First-principles data

Compound; Case; Functional; DOS within ~0.2 eV of EF [states/eV per atom]
CsCl-type TiRu(110) surface; film thickness 8.6 Å; BLYP; 0.770